Simulation summary

With r²SCAN+rVV10, we obtain for a surface In atom (bonded to 5 O, and to Cl of the adsorbate; 0.8 Å below the adsorbate-free surface's top heavy atom) beside reacted HfCl4 (split into Cl3Hf (on In and O) and Cl (on In)) on clean bixbyite In2O3(111) surface (coverage 0.56 per nm²) (remark: other products may be lower) a min. In-O bond distance of 2.12 Å, a longest In–O bond of 2.23 Å and a surface–adsorbate In–Cl bond length of 2.82 Å.